DFT results

Calculations on a Ba atom occupying a Sr lattice site in strontium peroxide (Cmcm) (x_Ba = 25%) with DFT (r2SCAN) yield a calculated widest gap near the Fermi level of 2.937 eV and a calculated gap between filled and empty levels of 2.937 eV.